Computed values

According to r2SCAN meta-GGA, half-Heusler LuPtBi has a calculated band gap of 0.00 eV.